Simulation summary

hexagonal-diamond Ge (P63/mmc), (10-10) surface, 6.9 Å film, hydrogen-capped / PBE / calculated Eg (direct) 0.994 eV
InGaAlN3 (Imm2), Si substituting for In, 1 in 5 / PBEsol / substitution energy -1.66 eV
Pt2InAs (Pmn21), (100) surface, 3.7 Å film / PBE / electronic density of states near the Fermi level (within about 0.2 eV) 0.625 states/eV per atom
SiGe (P-6m2), (0001) surface, 19.4 Å film, hydrogen-capped / HSE06@PBE / E_vac − E_VBM 4.55 eV
L10 FeNi, Pt on the Ni site, doped with 25% platinum and biaxially strained by +0.75% in the (001) plane / PBE / electronic density of states near the Fermi level (within about 0.4 eV) 0.728 states/eV per atom / spin polarization ratio near the Fermi energy -36.33 % / M_tot per cell 12.87 μB / largest on-site spin moment 2.699 μB
HfS2, Sb on the S site in a sheet, doped with 12.5% antimony / LDA / work function Φ 5.72 eV
Ga2InN3 (P6_3mc, No. 186), Fe on the Ga site (site 1 of 2), 1/12 substitution / AM05 / M_tot per cell 4.999 μB / largest on-site spin moment 3.738 μB
Pb3SnI8, sheet / HSE06 / calculated energy gap 2.85 eV
Ba2SbVO6 (Pm, No. 6) / PET-OMat-S (machine-learned potential) (remark: doubtful: it relaxed to a cell whose proportions differ from the given one's by over 8%) / incompressibility 64 GPa
Rb2ClI (P4/mmm, No. 123), (110) surface plane, 8.8 Å slab / revPBE+D3(BJ) / surface energy 0.32 J/m²
GeS2, neutral Ge vacancy in a sheet, 36-atom cell / PBE / separation of the outermost nuclei along the surface normal 3.089 Å / mean radial displacement of the defect's first coordination shell (positive outward) 0.123 Å / maximum atomic displacement in the host lattice 0.448 Å
Ti2Ta2PN3 (I4/mmm, No. 139) / SevenNet-0 (machine-learned potential) / formation enthalpy -1.09 eV/atom